Simulation summary

Task: estimate the CCSD(T)//ωB97X-D3(BJ) result for the gas-phase dissociative ionization e⁻ + MoO(NMe2) → Mo(NMe2) + O⁺ + 2 e⁻ (remark: not checked against measurements; a large triples correction).
Answer: reaction threshold energy from thermochemistry at 0 K 20.33 eV

Task: estimate the optB88-vdW//rev-vdW-DF2 result for Mo((CH3)3CN)(N(CH3)2)2 adsorbed on Mo(110) (remark: the same calculation in rev-vdW-DF2 missed its lab check).
Answer: E_f (vs. Mo(s), CH4(g), NH3(g), H2(g)) 3.19 eV

Task: estimate the PBE0-D3(BJ)/SMD//B3LYP-D4 result for the cleavage of the Ge–Si bond by HF in water for the GeH3-SiH3 cluster model of SiGe (3 further explicit waters, etchant at 1 mol/L, direct path with no adduct) (remark: this method missed its lab check; ωB97M-V's barriers for Ge and SiGe are far above those from measured etch rates).
Answer: Gibbs free energy barrier at 25 °C (largest rise from the reactants or any preceding minimum) 168.1 kJ/mol and log10 of the Eyring rate constant per bond (s⁻¹) at 25 °C and 1 M etchant -16.7

Q: What does r²SCAN+rVV10 with HSE06 band edges give for a bromine-for-tellurium substitution (Br_Te) in α-GeTe (R3m, rhombohedral) (remark: this method missed its lab check)?
A: The max. stable charge state q is 1 e and the q_min (lowest stable charge state) is 0.00 e.

Q: What does binary-encounter-Bethe (BEB) theory on Hartree-Fock orbitals with an ωB97M-V threshold give for gaseous Mo(allyl)(CO) (name: (allyl)(carbonyl)molybdenum) (remark: not checked against measurements; Hartree-Fock's electronic state may differ from DFT's; a ground state's spin is unsure)?
A: The total electron-impact ionization cross section at 50 eV is 15.6 Å², the total electron-impact ionization cross section at 70 eV is 16.4 Å², the total electron-impact ionization cross section at 100 eV is 16.0 Å², the total electron-impact ionization cross section at 200 eV is 12.8 Å², the total electron-impact ionization cross section at 500 eV is 7.55 Å² and the total electron-impact ionization cross section at 1000 eV is 4.59 Å².

Task: estimate the ωB97M-V//r²SCAN+rVV10 result for the reaction [C2H5O]* + Ru(EtCp)2 → EtCp* + [C2H5O]Ru(EtCp) (Ru(EtCp)2 = bis(ethylcyclopentadienyl)ruthenium) at a full inhibitor layer of ethanol (bound by EtOH + OH* → C2H5O* + H2O; 4.5 per nm²), less one molecule per cell, on hydroxylated m-ZrO2(-111) slab carrying 4.5 bridging OH per nm² (1.33 nm² cell) (remark: not checked against measurements; the separated products may be too high).
Answer: reaction energy to the fully separated products, referenced to the separated reactants 3.15 eV

Task: estimate the rev-vdW-DF2//r²SCAN+rVV10 result for the reaction Al* + F* + SiCl4(g) → AlCl* + SiFCl3(g) at the added Al atom (originally bonded to 5 F) on alpha-AlF3 (01-12) slab with one surplus AlF3 formula unit on the surface (1.92 nm² cell) (remark: not checked against measurements).
Answer: ΔE of ligand uptake -0.16 eV

Task: estimate the HSE06 ΔSCF on r²SCAN geometries result for an In atom (neighbours O at 2.15, 2.21, 2.22, 2.34 and 2.48 Å; H at 1.86 Å; nearest metal Zn at 3.12 Å; 1.86 Å from the defect) at an O vacancy holding one H (charge +1; as H on metal; the missing O was bonded to 3 In and 1 Zn; nearest metals In at 2.0 Å, In at 2.2 Å, Zn at 2.2 Å, In at 2.7 Å and In at 3.5 Å) in amorphous phase of In-Ga-Zn-O with 5:1:3 cation stoichiometry (remark: not checked against measurements; a learned potential made the glass; without the cell's charged background, about 0.2 eV higher per unit of positive charge).
Answer: XPS chemical shift ΔE_b of the In 3d level relative to its mean in the defect-free film 0.34 eV

Q: What does r²SCAN ΔSCF on r²SCAN+rVV10 geometries give for a surface Si atom (bonded to 3 N, and to Cl of the adsorbate; 0.4 Å below the adsorbate-free surface's top heavy atom) beside intact adsorbed SiCl4 on pristine β-Si3N4(0001) (coverage 0.67 per nm²) (remark: its lab check passed, but had no case like this; the surface is metastable, as it has a lower form; at best metastable, as a reacted form is lower)?
A: The Si 2p3/2 BE (vs. E_vac of the adsorbate-free surface, one-point calibration to experiment) is 108.25 eV, the binding energy offset of the silicon 2p3/2 photoemission peak from the substrate's own peak is 1.44 eV, the initial-state Si 2p3/2 chemical shift referenced to the substrate signal is 1.53 eV and the final-state relaxation term in BE(Si 2p3/2) − BE(substrate Si 2p3/2) is -0.09 eV.

Q: What does LAK on r²SCAN geometries give for an H atom (neighbours Zn at 1.75 Å (which has 4 O), Zn at 1.90 Å (4 O); nearest O at 2.20 and 2.38 Å) with the most spin in its sphere at interstitial H (charge 0; as H on metal; nearest metals Zn at 1.7 Å, Zn at 1.9 Å, In at 2.7 Å, Ga at 3.1 Å and In at 3.3 Å) in amorphous phase of In-Ga-Zn-O with 3:1:2 cation stoichiometry (remark: a learned potential made the glass; the structure isn't a minimum in HSE06; this form is never the stable one in HSE06)?
A: The ¹H isotropic hyperfine coupling constant is 817 MHz, the ¹H hyperfine coupling tensor principal component (smallest in magnitude) is 814 MHz, the intermediate-magnitude principal value of the ¹H hyperfine tensor is 818 MHz and the principal hyperfine parameter A_ii of ¹H (largest in magnitude) is 820 MHz.

Task: estimate the HSE06-D3(BJ)//r²SCAN+rVV10 with a CCSD(T) cluster correction result for the reaction GeH3C4H9(g) → GeH2C4H9* + H* (dissociative adsorption) at two bonded surface atoms (bare Si and bare Si) on otherwise H-saturated Si(110) (1.25 nm² cell) (remark: r2SCAN+rVV10 missed its lab check on barriers; other bonds change too; the product isn't quite the equation's).
Answer: reverse reaction barrier 1.31 eV

Q: What does B2GP-PLYP-D3(BJ)//ωB97X-D3(BJ) give for the gas-phase dissociative electron attachment e⁻ + Al(PH3) → Al⁻ + PH3 (remark: not checked against measurements)?
A: The reaction threshold energy from thermochemistry at 0 K is 0.01 eV.

Task: estimate the HSE06 on r²SCAN geometries result for an O atom (bonded to 1 In and 2 Zn; to 1 In and 3 Zn without the defect; 1.64 Å from the defect) at interstitial H (charge +1; as a hydroxyl; nearest metals Zn at 2.4 Å, Zn at 2.4 Å, Zn at 2.5 Å, Zn at 2.7 Å and Zn at 2.8 Å) in amorphous phase of In-Ga-Zn-O with 1:1:4 cation stoichiometry (remark: such values missed their lab check; a learned potential made the glass; the sign means little, as η is near 1).
Answer: ¹⁷O quadrupole coupling constant (C_Q) 4.23 MHz

Task: estimate the ωB97M-V/SMD//B3LYP-D4 result for aqueous-phase scission of the silicon–germanium bond in SiH(GeH3)2-GeH3 (a molecular model for SiGe) by the HF2⁻ ion (3 further explicit waters, etchant at 1 mol/L, associative path) (remark: this method missed its lab check).
Answer: relative Gibbs energy of the pre-reactive complex (25 °C, separated reactants as zero) 28.3 kJ/mol, ΔG‡(TS1) relative to separated reactants (Si–F formation + 2 H transfers, 25 °C) 72.6 kJ/mol, ΔG for forming the first intermediate, an adduct, from the separate reactants at 25 °C 59.4 kJ/mol, free energy of intermediate 2, with the bond cleaved and a new group on the centre, relative to the isolated reactants at 25 °C 81.1 kJ/mol, ΔG(TS3) vs. separated reactants (Si–F formation, H transfer, 25 °C) 87.2 kJ/mol and Gibbs free energy change ΔG from the free reactants to the 3rd intermediate (bond broken, central atom bearing a new group) at 25 °C 83.2 kJ/mol

Q: What does ωB97M-V//ωB97X-D3(BJ) give for the gas-phase dissociation GaCl(OEt)⁺ → Ga(OEt)⁺ + Cl (remark: not checked against measurements)?
A: The dissociation energy (T = 0 K) is 3.36 eV.

Q: What does r²SCAN+rVV10 give for an m-HfO2 (010) slab in vacuum (P21/c, 6 cation layers) (with 1 × (O replaced by 2 F) on each face per 26 Å² cell) (remark: not checked against measurements)?
A: The eff. coordination no., cation layer 1 from the surface, avg. of both faces is 6.1, the eff. coordination no., cation layer 2 from the surface, avg. of both faces is 6.7 and the eff. coordination no., cation layer 3 from the surface, avg. of both faces is 6.8.

Task: estimate the ωB97M-V/SMD//B3LYP-D4 result for the cleavage of the In–As bond by HBr in water for the InCl2(H2O)-AsH2 cluster model of InAs (3 further explicit waters, etchant at 1 mol/L, its parts already together, a path on which the metal first binds the new group) (remark: this method missed its lab check; includes the metal's uptake of water; the metal may hold too few waters).
Answer: relative Gibbs energy of the pre-reactive complex (25 °C, separated reactants as zero) 16.5 kJ/mol, Gibbs energy of activation Δ‡G for TS1 measured from the isolated reactants (formation of the In-Br bond, 25 °C) 28.6 kJ/mol, relative free energy ΔG of IM1 at 25 °C (bond still intact, new ligand other than water at the metal centre, separated reactants taken as zero) -12.9 kJ/mol, Gibbs energy ΔG of transition state 2 (transfer of hydrogen) relative to the infinitely separated reactants at 25 °C 37.9 kJ/mol, ΔG(separated reactants → Int2) at 25 °C, with the bond still intact and a new ligand other than water on the metal -10.8 kJ/mol and Gibbs free energy of TS3 (In-As bond cleavage) relative to the separated reactants at 25 °C -2.4 kJ/mol

Q: What does HSE06 ΔSCF on r²SCAN geometries give for an O atom (neighbours Ga at 1.88 Å (which has 5 O), Zn at 1.93 Å (5 O), In at 2.13 Å (6 O)) in InGaZnO4 with an amorphous structure (defect-free, quenched sample 7) (remark: not checked against measurements; a learned potential made the glass)?
A: The XPS chemical shift ΔE_b of the O 1s level relative to its mean in the defect-free film is -0.98 eV.

Q: What does RPBE//rev-vdW-DF2 give for BCl3/W(110) (remark: the same calculation in rev-vdW-DF2 missed its lab check on binding energies)?
A: The ΔG of adsorption at 200 °C and a pressure of 10 Pa, harmonic adsorbate model is 0.37 eV, the ΔG of adsorption at 300 °C and a pressure of 10 Pa, harmonic adsorbate model is 0.62 eV and the ΔG of adsorption at 400 °C and a pressure of 10 Pa, harmonic adsorbate model is 0.87 eV.

Q: What does r²SCAN+rVV10 give for the reaction Si-O + H2 → Si-H + H-O of one molecule with one Si-O bond in a-SiOCN containing 11 at.% H (Si40O40N18C10H14 cell) (at one 1.68 Å bond picked for a low transition state, with the attacked Si bonded to 2 O, 1 N and 1 C, and the leaving O to 2 Si at an angle of 153° to the bond) (remark: this method missed its lab check on reaction energies; the glass is a bond-switching model)?
A: The overall reaction energy from the free gas molecule and guest-free glass to the product (negative if downhill) is 0.45 eV.

Task: estimate the harmonic transition-state theory on RPBE//rev-vdW-DF2 result for the reaction AlH2(N(CH3)3)* → AlH(N(CH3)3)* + H* on Ni(111).
Answer: log10 k_f(200 °C) in s⁻¹ 13.0, log10 k_f(300 °C) in s⁻¹ 13.1, log10 k_f(400 °C) in s⁻¹ 13.1 and lg(k_rev/s⁻¹) at 300 °C, site-normalised, unit coverages 11.1

Q: What does r2SCAN meta-GGA give for fluorine interstitial (F_i) in a-In-Ga-Zn-O with In:Ga:Zn = 3:2:1 (at a site where it rests at charge -1 as a fluoride ion, with F bonded to Ga at 2.04 Å, Zn at 2.22 Å, In at 2.26 Å, Fermi level at the conduction band minimum, against ½F2) (remark: a learned potential made the glass; not checked against measurements; one site in one model)?
A: The E_f (q = -1) is -3.15 eV.

Q: What does PBEsol ΔSCF on r²SCAN+rVV10 geometries give for a Hf atom (in C9H24HfN3; bonded to 3 N, and to 2 O of the surface) of the adsorbed product of the step O-H* + Hf(NEtMe)4 → O-Hf(NEtMe)3* + HNEtMe on OH-terminated α-cristobalite SiO2(101) bearing 4.9 single Si–OH groups per square nanometer (coverage 0.61 per nm²) (remark: not checked against measurements; the product may have lower forms; less sure for a transition metal in a compound)?
A: The Hf 4f7/2 binding energy shift relative to Hf bonded to 4 N in gas-phase Hf(NEtMe)4 is 0.74 eV.

Task: estimate the DD-RSH-CAM result for the phosphorus interstitial (P_i) in C-type Sc2O3 (remark: a lower state may be missing; this method missed its lab check).
Answer: max. stable charge state q 5 e